{"compound": "F12 Sr1 Ta2", "space_group": "P2/m", "method": "r²SCAN+rVV10", "calculated band gap [eV]": 6.57}